SCAN predicts that a freestanding sheet of S3Se3Sn2Ti (-0.5% uniaxial strain along a shortest lattice vector) has a calculated minimum direct band gap of 0.839 eV.